First-principles data

## orthorhombic SnSeS [#74], (1 1 0) slab, 10.6 Å thick film
PBEsol results
surface energy per unit area: 0.34 J m-2

## CoNiSi4 [P4/nmm], (100) surface, 5.6 Å film
PBE results
remark: doubtful: it includes the strain energy of another functional's geometry
surface energy per unit area: 1.54 J m-2

## monoclinic Ge2Sb2Te5 (GST-225) [#8], (0 1 0) slab, 9.0 Å thick film
PBE results
remark: doubtful: it includes the strain energy of another functional's geometry
surface energy per unit area: 0.15 J m-2

## orthorhombic FeNiB2 [#38], (0 1 0) slab, 8.7 Å thick film
MACE-MPA-0 (machine-learned potential) results
surface energy per unit area: 2.65 J m-2

## trigonal Ga2AlAs3 [#156], (11-20) slab, 8.1 Å thick film
PET-MAD-S 1.6 (machine-learned potential) results
surface energy per unit area: 0.74 J m-2

## tetragonal LaTaO4 (lanthanum orthotantalate) [#119], (1 0 0) slab, 8.0 Å thick film
MACE-MPA-0 (machine-learned potential) results
surface energy per unit area: 0.50 J m-2

## orthorhombic Hf4CN [#65], (0 1 0) slab, 11.3 Å thick film
PBEsol results
surface energy per unit area: 2.36 J m-2

## Fe2CoPd [P4/mmm], (110) surface, 3.9 Å film
PBE results
surface energy per unit area: 1.92 J m-2

## trigonal CSi3 [#156], (11-20) slab, 6.7 Å thick film
r2SCAN results
surface energy per unit area: 0.76 J m-2

## trigonal Cd2ZnS2Se [#156], (11-20) slab, 4.1 Å thick film
AM05 results
surface energy per unit area: 0.34 J m-2

## ilmenite CdSnO3 [R-3], (0001) surface, 19.7 Å film
LDA results
surface energy per unit area: 0.74 J m-2

## monoclinic AgAl5 [#10], (0 0 1) slab, 20.8 Å thick film
PBEsol results
remark: doubtful: it includes the strain energy of another functional's geometry
surface energy per unit area: 0.92 J m-2

## monoclinic TiWAl6 [#12], (0 1 0) slab, 3.8 Å thick film
EAM (force field) results
surface energy per unit area: 1.15 J m-2

## orthorhombic AuCuSn2 [#44], (0 1 0) slab, 5.2 Å thick film
PBE+D3(BJ) results
remark: doubtful: it includes the strain energy of another functional's geometry
surface energy per unit area: 1.30 J m-2

## hcp Al [P63/mmc], (11-20) surface, 10.0 Å film
PET-OMAD-S (machine-learned potential) results
surface energy per unit area: 1.09 J m-2
experiment: Al (Fm-3m): mean surface energy 1.08 J/m² (polycrystal)

## monoclinic Ga2Al3P2As3 [#8], (0 1 0) slab, 4.0 Å thick film
LDA results
remark: doubtful: it includes the strain energy of another functional's geometry
surface energy per unit area: 0.80 J m-2

## trigonal SiC (carborundum) [#156], (11-20) slab, 9.3 Å thick film
PBEsol results
surface energy per unit area: 2.72 J m-2
experiment: SiC (hexagonal, P63mc): mean surface energy 3 J/m²

## hexagonal Pt2Sn3 [#194], (0001) slab, 13.0 Å thick film
PET-OMat-S (machine-learned potential) results
surface energy per unit area: 0.68 J m-2

## rhombohedral ordered Cd0.8Hg0.2S [#160], (11-20) slab, 8.4 Å thick film
PBE results
surface energy per unit area: 0.30 J m-2

## ilmenite-type LN, (0001) slab, 9.5 Å thick film
PBE+D2 results
remark: doubtful: it includes the strain energy of another functional's geometry
surface energy per unit area: 0.57 J m-2

## orthorhombic TaW [#65], (1 0 0) slab, 6.5 Å thick film
PBE results
surface energy per unit area: 3.54 J m-2

## cubic CdO (cadmium(II) oxide) [#225], (0 0 1) slab, 9.6 Å thick film
SevenNet-0 (machine-learned potential) results
surface energy per unit area: 0.52 J m-2
experiment: CdO (Fm-3m): mean surface energy 0.5 J/m² (rough surface enthalpy from heat of dissolution of powder, heat of solution calorimetry)

## monoclinic Mg5ZnO6 [#12], (1 0 0) slab, 6.3 Å thick film
PBEsol results
surface energy per unit area: 1.00 J m-2

## monoclinic RhSi (rhodium monosilicide) [#14], (0 1 0) slab, 6.9 Å thick film
PET-MAD-S 1.6 (machine-learned potential) results
surface energy per unit area: 1.87 J m-2

## rhombohedral MgZr [#166], (11-20) slab, 10.6 Å thick film
PBEsol results
surface energy per unit area: 1.46 J m-2

## orthorhombic TiAl2 [#65], (1 0 0) slab, 3.9 Å thick film
PBE results
surface energy per unit area: 1.73 J m-2

## rutile germanium oxide [#136], (1 1 0) slab, 15.7 Å thick film
PBEsol results
surface energy per unit area: 1.06 J m-2

## rhombohedral ordered Cs0.5Na0.5Cl [#166], (11-20) slab, 6.7 Å thick film
PET-MAD-S 1.6 (machine-learned potential) results
surface energy per unit area: 0.22 J m-2

## orthorhombic PtPdGeSi [#31], (1 0 0) slab, 3.6 Å thick film
r2SCAN results
surface energy per unit area: 1.06 J m-2

## orthorhombic ordered Sn0.5Si0.5O2 [#65], (0 1 0) slab, 13.0 Å thick film
PBE results
surface energy per unit area: 1.03 J m-2

## rhombohedral Ga2NAs [#160], (11-20) slab, 7.3 Å thick film
PBE+D3 results
surface energy per unit area: 0.38 J m-2

## monoclinic MgV2O6 (magnesium metavanadate) [#12], (1 1 0) slab, 6.5 Å thick film
LAK results
remark: doubtful: it includes the strain energy of another functional's geometry
surface energy per unit area: 0.60 J m-2